First-principles data

Q: What does HSE06 give for Mg2ZrPbO6 (R3, #146)?
A: The calculated smallest direct gap is 4.138 eV and the hole mass (harmonic mean over directions) is 2.097 m_e.

Q: What does HLE16 give for CdB2GeO6 (R-3, #148)?
A: The calculated smallest direct gap is 4.668 eV.